{"compound": "Cl/Si(100)-(2×1) with Cl-Si-Si-Cl dimers", "system": "etch step (*Ge)(*Si)SiCl2 + Cl2(g) → (*Ge)SiCl3 + *SiCl (Cl2 breaking the Si-Si back bond; once the site has reacted with 1 Cl2; Ge in place of one of the site's Si neighbours), supercell cross-section 1.18 nm²", "method": "HSE06-D3(BJ)//r²SCAN+rVV10", "remark": "includes the strain of a crowded layer; its k-points omit Γ, so the gap may be too wide", "calculated pre-reaction bandgap of the thin slab with surface states [eV]": 1.93, "energy of the highest occupied state of the initial slab, referenced to vacuum [eV]": -6.38, "vacuum-referenced lowest unoccupied eigenvalue of the slab prior to the step [eV]": -4.45, "calculated band gap E_g of the thin slab after reaction (surface states included, any gas-phase product removed) [eV]": 2.09, "E_HOMO of the reacted slab (E_vac = 0, any gas product removed) [eV]": -6.50, "lowest unoccupied orbital energy ε_LUMO of the slab relative to E_vac (post-step, any volatile product removed) [eV]": -4.41}
{"compound": "a-SiO2 with 4.1 F atoms/nm²", "system": "etch step (*O)SiF3 + CF2(g) → SiF3-CF2-*O (CF2 inserting into the Si-O back bond; once the site has reacted with 2 HF), initial bond lengths at the reacting Si: Si–F 1.56, 1.57 and 1.57, Si–O 1.60 Å, cleaved bond 1.60 Å, 1.45 nm² supercell", "method": "HSE06-D3(BJ)//r²SCAN+rVV10", "remark": "one edge is a state of the slab's back; one patch of a glass that a learned potential made; one site of one small amorphous model; the surface is metastable, as it has a lower form", "calculated pre-reaction bandgap of the thin slab with surface states [eV]": 7.71, "energy of the highest occupied state of the initial slab, referenced to vacuum [eV]": -9.67, "vacuum-referenced lowest unoccupied eigenvalue of the slab prior to the step [eV]": -1.96, "calculated post-reaction thin-slab bandgap (products adsorbed, surface states included) [eV]": 7.59}